compound	space group	system	functional	theoretical band gap [eV]
Cu2MnZrTe4	Fmm2	-	r2SCAN meta-GGA	0.88
barium diselenide	#140	-	GLLB-SC	1.80
Al2InN3	#156	+3% uniaxial strain along [0001]	HSE06 hybrid DFT	2.00
LiSe8	#12	-	HSEsol	0.00
PdNbSi	#62	on the lattice of HfPdSi	DFT (PBEsol)	0.00
SnGaSb	#164	+3% uniaxial strain along [1-100], other dimensions held	OFR2	0.00
VTi3C2Si2	#156	-	HSE06 hybrid DFT	0.00
SrLu2O4	Cmcm	-	HSE06 hybrid DFT	4.70